{"formula": "θ-tantalum nitride", "sg": "P-6m2", "case": "migration of the Pd_Ta–V_Ta pair, path: the lowest for long-range travel within one plane", "xc": "RPBE", "remark": "a rival form or path lies close; not checked against measurements", "ΔV_m (> 0 if the migration barrier rises under compression) [Å^3]": 3.3, "∂E_m/∂ε_biax in the (001) plane, tensile strain positive [meV/%]": -152, "smallest signed change in migration barrier per unit tensile strain over all orientations, uniaxial stress along [100] [meV/%]": -91, "upper limit over orientations of the slope of hopping barrier versus tensile strain, uniaxial loading along [100] [meV/%]": 20}
{"formula": "rutile tin dioxide", "case": "migration of the Br interstitial, path: the lowest for long-range travel along one line, charge +1", "xc": "hybrid DFT (HSE06)", "remark": "a rival form or path lies close; not checked against measurements", "ΔV_m (> 0 if the migration barrier rises under compression) [Å^3]": -0.8, "∂E_m/∂ε_biax in the (001) plane, tensile strain positive [meV/%]": -96, "smallest signed change in migration barrier per unit tensile strain over all orientations, uniaxial stress along [100] [meV/%]": -61, "upper limit over orientations of the slope of hopping barrier versus tensile strain, uniaxial loading along [100] [meV/%]": 21}
{"formula": "α-tantalum", "case": "migration of the Zn_Ta–V_Ta pair, path: the lowest for long-range travel", "xc": "DFT (r2SCAN)", "remark": "a rival form or path lies close; the same calculation in PBEsol missed its lab check", "ΔV_m (> 0 if the migration barrier rises under compression) [Å^3]": 0.3, "dE_m/dε for in-plane biaxial strain, (110) plane (ε > 0 in tension, min. over orientations) [meV/%]": -37, "biaxial strain sensitivity of the activation energy for migration, (110) plane, tension positive, signed maximum over orientations [meV/%]": 33, "strain derivative of the migration barrier for uniaxial stress along [100] (tensile strain positive) [meV/%]": -1}
{"formula": "CaF2", "sg": "Fm-3m", "case": "Cu migration by the interstitial mechanism, path: the lowest for long-range travel, charge +2", "xc": "DFT (r2SCAN)", "remark": "a rival form or path lies close; not checked against measurements", "ΔV_m (> 0 if the migration barrier rises under compression) [Å^3]": 11.9}